Calculated properties

isolated W adatom on Cu(100) with 25% Ga in the top layer | RPBE (remark: not checked against measurements; the adatom is metastable, as it's lower once it enters or rearranges the surface; functionals disagree on its spin; the added element's arrangement is assumed) | hopping diffusion barrier in the easiest direction: 0.685 eV | barrier for exchange with a surface atom: 0.250 eV
the aqueous cleavage of the Si-N bond of Si(NH2)(OH)2-NH2 (a cluster model of silicon nitride) by water (helped by NH3), 3 further explicit waters, etchant at 1 mol/L, associative path | ωB97M-V/C-PCM//B3LYP-D4 (remark: this method missed its lab check; the change with temperature is unreliable; ωB97M-V's Si-N barriers are far below those from measured etch rates) | log10 of the Eyring rate per bond in s⁻¹ (80 °C, 1 mol/L of etchant): 2.8
monoclinic HfO$_{2}$ (space group P2$_{1}$/c, monoclinic), Cu$_\text{i}$–N$_\text{O}$, charge -1, spin 1/2, on the O site with 4 Hf at a mean 2.20 Å, about C1 symmetry, nucleus: O with 4 Hf at 2.11 to 2.29 Å, 2.87 Å from the atom with the most spin | r2SCAN on HSE06 geometries (remark: this charge is never the stable one; in a test radical the isotropic part was over 25% off the all-electron value) | isotropic ¹⁷O hyperfine coupling a: -20.1 MHz | axial ¹⁷O hyperfine coupling b (A∥ = a + 2b): -7.79 MHz
gaseous CuCl(N2), name: chloro(dinitrogen)copper | binary-encounter-Bethe (BEB) theory on G0W0 levels//ωB97X-D3(BJ) (remark: not checked against measurements) | total electron-impact ionization cross section at 70 eV: 9.22 Å² | total electron-impact ionization cross section at 100 eV: 9.54 Å² | total electron-impact ionization cross section at 200 eV: 8.55 Å² | total electron-impact ionization cross section at 500 eV: 5.71 Å² | total electron-impact ionization cross section at 1000 eV: 3.68 Å²
bilayer of a-Al$_{2}$O$_{3}$ on top of a-InGa$_{3}$Zn$_{2}$O$_{8}$, O vacancy with added S (charge 0; 0.6 Å into the amorphous Al2O3 from the interface; nearest its centre are S at 0.0 Å, Al at 2.3 Å and Al at 2.3 Å) in a stack | PBEsol on HSE06 geometries (remark: atoms' shifts narrowly missed their lab check; one small model of the interface; includes a wider rearrangement of the stack) | initial-state Al 2p binding-energy shift caused by the defect (one atom 2.3 Å from the defect's centre, the lower in value of 2 sorts there): -0.22 eV | initial-state Al 2p binding-energy shift caused by the defect (one atom 2.3 Å from the defect's centre, the higher in value of 2 sorts there): 0.16 eV | initial-state Ga 2p binding-energy shift caused by the defect (one atom 2.5 Å from the defect's centre): 0.05 eV | initial-state O 1s binding-energy shift caused by the defect (one atom 2.8 Å from the defect's centre): -0.70 eV | initial-state Al 2p binding-energy shift caused by the defect (one atom 2.9 Å from the defect's centre): 0.23 eV | initial-state In 3d binding-energy shift caused by the defect (one atom 2.9 Å from the defect's centre): 0.10 eV
cleavage of the In–N bond by aqueous OH⁻ in the InF$_{2}$(H$_{2}$O)-NHIn(OH)$_{2}$(H$_{2}$O) cluster model of InN, explicit solvation by 3 extra waters, 1 molar etchant, hydrolytic mechanism | ωB97M-V/C-PCM//B3LYP-D4 (remark: this method missed its lab check; the metal has fewer neighbors than in many solids, so may react far more easily than its film; the metal may hold too few waters; ωB97M-V's barriers on metals are below measured ones; forms with a further bridge, which can be much lower, were left out) | Gibbs energy barrier at 25 °C (largest rise from the reactants or any minimum reached first): 53.5 kJ/mol | log10 of the Eyring rate per bond in s⁻¹ (25 °C, 1 mol/L of etchant): 3.4
Si$_{2}$H$_{6}$ adsorbed on bare Ti-terminated TiN(111), molecular adsorption, coverage 1.08 nm⁻² | r2SCAN+rVV10 (remark: this method missed its lab check; the slab's magnetism is unchecked; the slab's magnetism is probably much exaggerated; at best metastable, as a reacted form is lower in r2SCAN+rVV10) | adsorption energy (negative if bound): -1.97 eV
amorphous oxide with a metal composition of In:Ga:Zn = 2:1:2, H atom (neighbours Zn at 1.57 Å (which has 4 O); nearest O at 2.74 and 2.77 Å) at interstitial H (charge -1; as H on metal; nearest metals Zn at 1.6 Å, Ga at 2.9 Å, In at 3.0 Å, Zn at 3.0 Å and In at 3.5 Å) | r2SCAN (remark: such values missed their lab check, which had only other elements; a learned potential made the glass; usually not the lowest form at this charge) | quadrupole coupling C_Q of ²H: 0.062 MHz | field-gradient asymmetry η: 0.03
amorphous oxide with a metal composition of In:Ga:Zn = 1:1:4, O atom (bonded to 4 Zn; 3.11 Å from the defect) at an O vacancy with one H 3.4 Å away (charge -1; as H on metal; the missing O was bonded to 1 Ga and 2 Zn; the metals nearest to the vacant site are Zn at 1.6 Å, Zn at 1.7 Å, Zn at 2.1 Å, Zn at 2.2 Å and Zn at 3.3 Å) | LAK on r2SCAN geometries (remark: such values missed their lab check; a learned potential made the glass; it may ionize in a larger cell; metals trap two of the electrons, and in HSE06 such forms are almost never as stable as charge +1; includes a lasting rearrangement of the glass) | quadrupole coupling C_Q of ¹⁷O: 3.12 MHz
the reaction Ni(dmap)2* → Ni(CH3N(CH3)CH2C(CH3)O)(dmap)* + H* on Ni/Si-terminated NiSi(111) precovered with 5.2 Cl per nm², 1.54 nm² cell, dmap: 1-dimethylamino-2-propoxide | harmonic transition-state theory on rev-vdW-DF2 (remark: this method missed its lab check on clean surfaces' barriers; the layer rearranges into a higher form than its reference, and a lower one may exist; the search may have missed a lower arrangement of the layer; may be too fast, as any rise to the separated fragments isn't counted) | log10 of the forward rate constant in s⁻¹ (200 °C): -1.0 | log10 of the forward rate constant in s⁻¹ (300 °C): 1.6 | log10 of the forward rate constant in s⁻¹ (400 °C): 3.4 | log10 of the reaction probability per collision from the gas (300 °C, if the layer doesn't block it): 0.0
wurtzite GaN (space group P63mc), Na on Ga's site, charge -2, C3v symmetry, local vibrational mode: the 6th highest of 7, mostly of atoms other than the defect's Na, in a phonon gap | r2SCAN (remark: its lab check passed, but had no case like this) | harmonic wavenumber: 498 cm-1
GaInZnO$_{4}$ (space group R3m, rhombohedral), Rh$_\text{In}$ defect, ordered cell, neutral defect density 1e20 cm⁻³ | PBEsol (partly with r2SCAN force constants) + T-matrix and Boltzmann transport (remark: the same calculation in r2SCAN missed its lab check; the real, disordered material conducts heat much less well) | mean phonon-defect scattering rate from the mass change alone (0.5 THz): 0.00019 ns⁻¹ | mean phonon-defect scattering rate from the mass change alone (1 THz): 0.0030 ns⁻¹ | mean phonon-defect scattering rate from the mass change alone (1.5 THz): 0.017 ns⁻¹ | mean phonon-defect scattering rate from the mass change alone (2 THz): 0.053 ns⁻¹ | mean phonon-defect scattering rate from the mass change alone (3 THz): 4.6 ns⁻¹ | mean phonon-defect scattering rate from the mass change alone (4 THz): 1.4 ns⁻¹
the aqueous cleavage of the In-N bond of InF2(H2O)-NHIn(OH)2(H2O) (a cluster model of InN) by H2O2 (keeping its O-O bond), 3 further explicit waters, etchant at 1 mol/L, a path on which the metal first binds the new group | B3LYP-D4/C-PCM (remark: this method missed its lab check; the metal has fewer neighbors than in many solids, so may react far more easily than its film; the metal may hold too few waters; ωB97M-V's barriers on metals are below measured ones; forms with a further bridge, which can be much lower, were left out) | Gibbs energy rise at 25 °C (between the two points that set ωB97M-V's barrier): 66.2 kJ/mol
In-Ga-O in the amorphous phase (In:Ga at. ratio 2:1), O atom (bonded to 3 Ga; 2.74 Å from the defect) at an O vacancy holding one H (charge -1; as H on metal; the missing O was bonded to 2 In and 2 Ga; nearest metals In at 1.9 Å, Ga at 1.9 Å, Ga at 2.1 Å, In at 2.6 Å and Ga at 3.5 Å) | r2SCAN (remark: not checked against measurements; a learned potential made the glass; metals trap two of the electrons, and in HSE06 such forms are almost never as stable as charge +1; without the cell's charged background, about 0.2 eV higher per unit of positive charge; with the core hole its sign may differ) | initial-state O 1s binding-energy shift (relative to its element's mean in the defect-free film): 0.27 eV | initial-state O 1s binding-energy shift (relative to the same atom without the defect): -0.15 eV
CH3CCH2N(CH3)CH3 adsorbed on Al-terminated Ni2Al3(10-11) | optB88-vdW//rev-vdW-DF2 (remark: the same calculation in rev-vdW-DF2 missed its lab check) | formation energy (against CH4(g), NH3(g) and H2(g)): 2.92 eV
hydroxylated α-Al$_{2}$O$_{3}$ (0001) facet with bridge-bonded OH at a surface concentration of 15.3/nm², N atom (in a molecule with no bond to the surface; bonded to 2 C and Hf; accepting an H bond from O; one of 4 alike) of intact adsorbed Hf(NEtMe)4, 0.73 nm⁻² coverage | HSE06 ΔSCF on r2SCAN+rVV10 geometries (remark: its lab check passed, but had no case like this) | core-level N 1s binding energy (from the vacuum level of the adsorbate-free surface, calibrated to one measured line): 402.27 eV